First-principles data

- Ge4 Si3 Sn3 [Cm]: MACE-MPA-0 (machine-learned potential) minimum optical phonon frequency ω$_{min}$ at the Γ point (imaginary modes negative) 48.27 cm⁻¹
- As3 Bi5 [R3m], using the Sb$_5$As$_3$ cell parameters: DFT (PBE) (remark: doubtful) average DOS within approximately ±0.2 eV of the Fermi level 0.131 states/eV per atom
- Ba3ZrSn2O9 [P4/mmm]: WC calculated lowest direct bandgap 1.664 eV
- B4 Fe3 O12 Tb1 [C2]: PBE+U ΔH$_f$ -2.6 eV per atom
- SnSi2O6 [C2]: PET-OMAD-S (machine-learned potential) volume 14 A^3/atom
- Cd2 Mg2 Se1 Te3 [Cm], +1.6% uniaxial deformation along [001]: HSE06@PBE calculated lowest direct bandgap 1.914 eV
- Cu1 O4 Sn3, sheet, uniaxial strain ε$_{yy}$ = +3%, y in-plane and ⊥ shortest lattice vector: DFT (PBEsol) (remark: doubtful) magnetic moment 0.1 μB per atom
- Cu6 Pt1 [R$\bar{3}$m], (0001) plane strained biaxially by -3%: DFT (PBEsol) (remark: doubtful: two programs disagree under PBEsol) energy relative to the unstrained structure 27.45 meV atom⁻¹
- Mn1 Ni1 P2 S6, sheet, uniaxial strain of +1% parallel to the shortest primitive vector: DFT (PBE) magnetic moment 0.7 μB per atom
- Al1 Ga1 P2 [P$\bar{4}$m2]: DFT (LDA) (remark: doubtful) average electron effective mass 0.47 m_e
- Ba4 Hf1 O6 [R$\bar{3}$c]: DFT (PBE) calculated lowest direct bandgap 3.179 eV
- Ge1 Si4 Sn3 [R3m], (0001) plane strained biaxially by -1.6%: PET-MAD-S 1.6 (machine-learned potential) volume 25 A^3/atom
- Pb3 Si5 [C222]: PET-MAD-S 1.6 (machine-learned potential) volume 22 A^3/atom
- Co2 Fe1 Si6 [P$\bar{3}$m1], +2% uniaxial deformation along [0001]: PET-OMat-S (machine-learned potential) energy relative to the unstrained structure 2.463 meV atom⁻¹, axial stress under uniaxial loading (tensile positive) 2.884 GPa
- Ba1 Bi1 Ni1 O4 [Pnma]: DFT (r2SCAN) magnetic moment 0.0 μB per atom
- Ga1 Hg1 S1 Se1 [P$\bar{6}$m2], using the InGaSSe cell parameters: rVV10 (remark: doubtful: the gap is so narrow that the bands may be crossed or inverted) calculated lowest direct bandgap 0.104 eV
- Ge1 Si1 [P3m1], (0001) plane strained biaxially by +3.6%: DFT (PBEsol) minimum optical phonon frequency ω$_{min}$ at the Γ point (imaginary modes negative) 63.42 cm⁻¹
- Li2 Nb1 O6 Ta1 [C2], under biaxial strain of +2% in the (100) plane, other dimensions fixed: DFT (r2SCAN) directionally averaged hole effective mass (harmonic mean) 1.616 m_e, energy relative to the unstrained structure 4.641 meV atom⁻¹, half-trace of the in-plane stress tensor (compression negative) 3.400 GPa
- C2 Co1 Nb2 [P4/mbm]: DFT (PBE) magnetic moment 0.0 μB per atom
- Mg4 Se3 Te1 [R3m]: DFT (PBE) directionally averaged hole effective mass (harmonic mean) 0.505 m_e
- In1 Li2 Pb1 [Fm$\bar{3}$m]: PET-OMat-S (machine-learned potential) ΔH$_f$ -0.3 eV per atom
- PdFe [Pm-3m]: DFT (LDA) (remark: not the ground state) volume 13 A^3/atom
- Co2 W1 [P$\bar{3}$m1]: DFT (PBE) (remark: doubtful) magnetic moment 0.4 μB per atom
- Al4 Cu3 Ti7 [P4mm], (001) plane strained biaxially by -3%: EAM (force field) energy relative to the unstrained structure 6.225 meV atom⁻¹, half-trace of the in-plane stress tensor (compression negative) -2.319 GPa
- Hf2 Mo1 O8 Zr1 [Amm2]: TPSS (remark: doubtful: it includes the strain energy of another functional's geometry) ΔH$_f$ -3.1 eV per atom
- Cs1 O1 [Immm], +2% uniaxial deformation along [001]: DFT (PBEsol) directionally averaged hole effective mass (harmonic mean) 1.523 m_e, energy relative to the unstrained structure 1.257 meV atom⁻¹, axial stress under uniaxial loading (tensile positive) 0.866 GPa
- Co1 V2 [Fm$\bar{3}$m]: DFT (LDA) volume 13 A^3/atom
- Ga1 In1 P1 Sb1 [R3m]: DFT (PBE) volume 28 A^3/atom
- Hf1 Mo1 N3 Zr1 [P3m1], (0001) plane strained biaxially by +2.4%: DFT (LDA) strain along the (0001) plane normal -1.806 %
- Ag3 In4 Sn1 [Pm]: DFT (PBEsol) average DOS within approximately ±0.2 eV of the Fermi level 0.377 states/eV per atom
- ilmenite-type MgGeO$_3$: rev-vdW-DF2 (remark: doubtful: it includes the strain energy of another functional's geometry) ΔH$_f$ -2.3 eV per atom; vs lab value: MgGeO3 (phase not stated): formation enthalpy -1208.3 kJ/mol (298 K)
- Fe2 Mn1 Ni9 [P$\bar{3}$m1], -1.5% uniaxial deformation along [11$\bar{2}$0]: MEAM (force field) energy relative to the unstrained structure 1.878 meV atom⁻¹, axial stress under uniaxial loading (tensile positive) -3.647 GPa